Simulation summary

monoclinic InSnI3(110) [C2/m, No. 12], 17.2 Å slab by DFT-r2SCAN -> E_surf 0.11 J/m^2